Computed values

B3LYP-D4/C-PCM with 12 explicit outer waters gives the [Co(C₃H₄N₂)(H₂O)₅]3+ cation in aqueous media (octahedral, singlet, ligand bound by 1 ring N, protonated at ring N; ligand, in any protonation state: pyrazole) an average distance between Co and the coordinating ring N of the ligand of 1.919 Å, a ⟨r(Co–OH2)⟩ of 1.922 Å, a no. of H-bonds donated to outer H₂O of 10 and a number of H-bonds accepted by the solute from the outer waters of 0.00.
B3LYP-D4/C-PCM with 12 explicit outer waters gives [Co(C₂H₃N₃)(H₂O)₅]2+ in water (octahedral, quartet, ligand bound by 1 ring N, protonated at ring N; ligand, in any protonation state: 1,2,3-triazole) an average distance between Co and the coordinating ring N of the ligand of 2.132 Å, a ⟨r(Co–OH2)⟩ of 2.149 Å, a no. of H-bonds donated to outer H₂O of 10 and a number of H-bonds accepted by the solute from the outer waters of 4.
B3LYP-D4/C-PCM with 12 explicit outer waters gives [Co(C₂H₃N₃)(OH)(H₂O)₄]2+ in water (octahedral, singlet, ligand bound by 1 ring N, protonated at ring N; ligand, in any protonation state: 1,2,4-triazole) an average distance between Co and the coordinating ring N of the ligand of 1.915 Å, a d_avg(Co–OH) of 1.882 Å, a ⟨r(Co–OH2)⟩ of 1.938 Å, a no. of H-bonds donated to outer H₂O of 8 and a number of H-bonds accepted by the solute from the outer waters of 2.